First-principles data

formula	space group	functional	ΔHf [eV per atom]
barium zirconium ruthenium oxide Ba₂ZrRuO₆	Fm-3m, cubic	SevenNet-0 (machine-learned potential)	-2.5